At the DFT (r2SCAN) level, Ba3Sr4O7 (space group Immm) shows a net magnetic moment μ of 0.00 μB/atom.
At the DFT (r2SCAN) level, Nb16V15IO80 (space group Cm) shows a net magnetic moment μ of 0.00 μB/atom.
According to DFT (r2SCAN), a (112)-oriented surface of orthorhombic RhZrSi (space group Pnma, no. 62) has a specific surface energy of 2.08 J/m2.
According to DFT (r2SCAN), LiHf2Al5 (space group Pbam) has an intrinsic resistivity at 300 K of 9.6 uOhm cm.